Calculated properties

With AM05, we obtain for MnP-type chromium monoarsenide a bulk modulus of 123 GPa.